{"compound": "amorphous SiO₂ film surface with an areal OH density of 4.1/nm²", "system": "reaction [C7H17NO2Si]H* + MoO2Cl2 → [C7H17NO2Si]MoO2Cl* + HCl at a full inhibitor layer of (3-aminopropyl)triethoxysilane (bound by APTES + H* → SiC7H18NO2* + C2H6O; 1.4 per nm²), less one molecule per cell,, surface cell area 1.45 nm²", "method": "rev-vdW-DF2//r2SCAN+rVV10", "remark": "not checked against measurements; one patch of a glass that a learned potential made; the slab has a lower form", "transition-state energy (relative to the separated reactants) [eV]": 0.29, "activation barrier (from the adsorbed state) [eV]": 1.22, "reaction energy (from the separated reactants to the adsorbed products) [eV]": 0.14, "reaction energy (from the separated reactants to the separated products) [eV]": 0.41}
{"compound": "InGaZnO₄ with an amorphous structure", "system": "O atom (of a hydroxyl; neighbours Ga at 1.93 Å (which has 3 O), In at 2.62 Å (6 O); H at 0.992 Å; 0.99 Å from the defect) at interstitial H (charge -1; as a hydroxyl; nearest metals Ga at 2.2 Å, Zn at 2.3 Å, Ga at 2.7 Å, Ga at 2.7 Å and In at 3.0 Å)", "method": "r2SCAN ΔSCF", "remark": "a learned potential made the glass; metals trap two of the electrons, and in HSE06 such forms are almost never as stable as charge +1; without the cell's charged background, about 0.2 eV higher per unit of positive charge", "core-level O 1s binding-energy shift (relative to its element's mean in the defect-free film) [eV]": 0.77}
{"compound": "bare Mo(110)", "system": "reaction SiH3(NiPr2) → SiH3* + NiPr2* (SiH3(NiPr2) = (diisopropylamino)silane) at a full inhibitor layer of butanethiol (bound by BuSH → C4H9S* + ½ H2; 5.9 per nm²), 1.54 nm² cell, gas at 10 Pa", "method": "transition-state theory on optB88-vdW//r2SCAN+rVV10", "remark": "not checked against measurements; a structure isn't fully relaxed; from a constrained structure, not a true saddle; the inhibitors move aside, over an unknown barrier; with estimated vibrations", "log10 of the rate constant of the reaction from the adsorbed state in s⁻¹ (250 °C)": -48.5}
{"compound": "ZrHfO₄", "space_group": "Pc", "system": "Pt incorporated on the Hf sublattice, N↑ − N↓ equivalent to 1 μB at q = -5 and 0 μB at q = -6", "method": "HISS", "remark": "it has rearranged away from the named sites; one charge is never the lowest (negative U); an unsure charge correction; the host also self-traps holes; such values missed their lab check", "emission width at 0 K (hole capture at charge -6) [eV]": 0.47}
{"compound": "aqueous [Ni(NH2O)(H2O)5]⁺", "system": "octahedral, triplet, ligand bound by 1 amine N; ligand, in any protonation state: hydroxylamine", "method": "B3LYP-D4/C-PCM with no outer waters", "bond length from Ni to the ligand's amine N [Å]": 2.069, "shortest bond length from Ni to water [Å]": 2.101, "longest bond length from Ni to water [Å]": 2.127}
{"compound": "amorphous 4:1:1 indium-gallium-zinc oxide", "system": "In atom (bonded to 6 O; 2.73 Å from the defect) at interstitial H (charge -1; as a hydroxyl; nearest metals Ga at 2.5 Å, Zn at 2.7 Å, In at 2.7 Å, Zn at 3.1 Å and In at 3.2 Å)", "method": "LAK on r2SCAN geometries", "remark": "such values missed their lab check, which had only other elements; a learned potential made the glass; it may ionize in a larger cell; metals trap two of the electrons, and in HSE06 such forms are almost never as stable as charge +1", "quadrupole coupling C_Q of ¹¹⁵In [MHz]": -267}
{"compound": "fluorinated monoclinic HfO2(-111), with 18.3 F per nm²", "system": "Hf atom (in HfI3; bonded to 3 I, and to 3 F of the surface) of reacted HfI4 (split into HfI3 (on F) and I (on Hf)), coverage 0.76 per nm²", "method": "r2SCAN ΔSCF on r2SCAN+rVV10 geometries", "remark": "its lab check passed, but had no case like this; the surface is metastable, as it has a lower form; other products may be lower; less sure for a transition metal in a compound", "core-level Hf 4f7/2 binding-energy shift (relative to the substrate's own line) [eV]": -0.73, "initial-state part of the Hf 4f7/2 shift (relative to the substrate's own line) [eV]": -0.48, "final-state (screening) part of the Hf 4f7/2 shift (relative to the substrate's own line) [eV]": -0.25}
{"compound": "dissociation of YCl₃(NH₃)⁺ into YCl₃⁺ and NH₃ in the gas phase", "method": "ωB97M-V//ωB97X-D3(BJ)", "remark": "not checked against measurements", "dissociation energy at 0 K [eV]": 2.03}